Simulation summary

ScGe2SbTe5 in P3m1, neutral Sc vacancy, 36-atom cell, from the pure elements / SevenNet-0 (machine-learned potential) (remark: doubtful: it includes the strain energy of another functional's geometry) / formation energy: 3.79 eV
TiCoNi2Si2 in Pmc21, neutral Co vacancy, 24-atom cell, from the pure elements / PET-OMat-S (machine-learned potential) / formation energy: 1.42 eV
tetragonal intermetallic Ag6ZnIn in P4/mmm, no. 123, neutral Zn monovacancy, relative to the pure elements, supercell of 32 atoms / PET-OMAD-S (machine-learned potential) / formation energy: 1.10 eV
monoclinic arsenic selenide (As2Se3) in C2/m, no. 12, neutral Se monovacancy (site 3 of 3), arsenic-rich, 30 atoms/cell / LAK (remark: doubtful: it includes the strain energy of another functional's geometry) / formation energy: 0.93 eV
monoclinic MgZnSi2N4 in P2_1, no. 4, neutral N monovacancy (site 1 of 4), relative to the pure elements, supercell of 32 atoms / DFT-PBE / formation energy: 5.15 eV
monoclinic hafnium cobalt nickel silicide HfCoNiSi2 in C2/m, no. 12, neutral Ni monovacancy, relative to the pure elements, supercell of 30 atoms / DFT-PBEsol / formation energy: 1.30 eV
wurtzite boron nitride, neutral O interstitial, boron-rich, 36 atoms/cell / DFT-PBE (remark: doubtful: it includes the strain energy of another functional's geometry) / formation energy: 7.00 eV
orthorhombic lithium tetrabromoaluminate (LiAlBr4) in Cmmm, no. 65, neutral Li antisite on the Al site, relative to the pure elements, supercell of 48 atoms / DFT-PBEsol / formation energy: 2.41 eV